Calculated properties

crystal & space group & case & method & lowest optical-branch frequency at the BZ center (negative for an imaginary mode) [cm⁻¹] \\
\hline
tetragonal Li$_2$TlAsO$_4$ & #121 & - & SevenNet-0 (machine-learned potential) & 59.76 \\
trigonal MgYAu$_2$Cd$_2$ & #164 & +1.5% biaxial strain in (0001), no Poisson relaxation & HSE12 & 46.68 \\